First-principles data

| Compound | Symmetry | System | Method | Remark | Result |
|---|---|---|---|---|---|
| SiClF(ads) → SiF(ads) + Cl(ads) on Si-terminated NiSi2(111) | - | - | optB88-vdW//rev-vdW-DF2 | the same calculation in rev-vdW-DF2 missed its lab check | activation energy from the adsorbed reactant 0.29 eV |
| non-crystalline In-Zn oxide of metal composition In:Zn = 1:3 | - | Zn atom (bonded to 4 O at 1.90 to 2.10 Å), quenched sample no. 2, free of defects | DFT-r2SCAN | such values missed their lab check; a learned potential made the glass | nuclear quadrupole coupling constant C_Q of ⁶⁷Zn -27.3 MHz; electric field gradient asymmetry parameter 0.35 |
| ZrC | Fm-3m | H bound to the C vacancy | RPBE on rescaled r2SCAN geometries | not checked against measurements | log10 of the vacancy concentration per host atom required to trap 50% of the H at 100 °C -23.0; log10 of the vacancy concentration per host atom required to trap 50% of the H at 400 °C -12.7; log10 of the vacancy concentration per host atom required to trap 50% of the H at 800 °C -8.0 |
| amorphous phase of AlN | - | reaction Al-N + HF → Al-F + H-N of one molecule with one Al-N bond, at one 2.09 Å bond chosen for a low-lying TS, where the attacked Al has 4 N neighbors and the leaving N has 4 Al, at 107°, 107° and 130° to the bond | rev-vdW-DF2 on r2SCAN+rVV10 geometries | the same calculation in r2SCAN+rVV10 missed its lab check on reaction energies; a learned potential made the glass; other bonds change too; the search is unsure in glasses with a metal; the molecule falls apart with no barrier | ΔEr with respect to the isolated gas molecule and the empty glass host (exothermic if < 0) -1.70 eV |